| crystal | space group | case | functional | remark | result |
|---|---|---|---|---|---|
| triclinic ordered In0.125Ga0.875Te0.125Se0.875 | P1 | neutral Ga vacancy defect (site 3 of 7), supercell size: 32 atoms, reference: pure elements | PET-OMat-S+D3(BJ) (machine-learned potential) | - | E_f 2.21 eV |
| monoclinic Y6PAs5 | C2/m | - | DFT-LDA | - | D(E) averaged from about 0.4 eV below to about 0.4 eV above E_F 0.119 states/eV per atom |
| (100)-oriented tetragonal Ti2CuH2 surface | I4/mmm | 7.8 Å slab | HSEsol | - | calculated band gap E_g 0.00 eV |
| orthorhombic Hf2Ti2Al3 | Cmmm | neutral Al vacancy defect, supercell size: 28 atoms, reference: pure elements | PET-OMat-S (machine-learned potential) | - | E_f 2.51 eV |
| monoclinic Ta9Nb2 | C2/m | - | GGA-PBEsol | - | volume 17.6 Å³ per atom |
| cubic V7Ru | Im-3m | vanadium-site Nb (next to 8 V), sublattice concentration 1/28 | MACE-MPA-0 (machine-learned potential) | - | energy of substitution 0.29 eV |
| (010)-oriented monoclinic Sr2PtI surface | P21/m | 8.9 Å slab | r²SCAN | - | calculated band gap E_g 0.00 eV |
| trigonal PdAuIn2 | P-3m1 | - | r²SCAN | - | formation energy from the elements -0.41 eV atom⁻¹ |
| (110)-oriented tetragonal Hf2ZrC3 surface | I4/mmm | 4.6 Å slab | DFT-LDA | - | D(E) averaged from about 0.2 eV below to about 0.2 eV above E_F 0.132 states/eV per atom |
| (10-10)-oriented hexagonal Pt5Al surface | P-62m | 16.6 Å slab | r²SCAN+SOC | doubtful: it includes the strain energy of another functional's geometry | surface energy γ 2.01 J m⁻² |
| monoclinic Sc4BiS2 | P21/m | Bi-site Sn, sublattice concentration 1/4 | r²SCAN | - | D(E) averaged from about 0.4 eV below to about 0.4 eV above E_F 0.571 states/eV per atom |
| ScInAl2N4 | P3m1 | neutral Li interstitial, 32-atom cell | DFT-LDA | - | calculated largest spacing between adjacent energy levels near the Fermi level 1.737 eV; calculated E_LUMO − E_HOMO 0.000 eV |
| (100)-oriented tetragonal Ir3Rh surface | I4/mmm | 3.8 Å slab | HISS | - | D(E) averaged from about 0.2 eV below to about 0.2 eV above E_F 1.055 states/eV per atom |
| hexagonal ordered ScAs0.5Sb0.5 | P63/mmc | - | BEEF-vdW | doubtful | D(E) averaged from about 0.4 eV below to about 0.4 eV above E_F 0.261 states/eV per atom |
| monoclinic ordered CdSe0.75Te0.25 | Pm | neutral Te-on-Cd antisite (site 3 of 4), supercell size: 32 atoms | DD-r²SCANH | - | calculated largest spacing between adjacent energy levels near the Fermi level 1.051 eV; calculated E_LUMO − E_HOMO 1.051 eV; total spin magnetic moment of the cell 2 μ_B; maximum site-projected spin moment 0.655 μ_B |
| tetragonal Nb14VSn | P4/mmm | Nb-site Mo (site 3 of 5), sublattice concentration 1/28 | r²SCAN+SOC | - | energy of substitution -0.09 eV |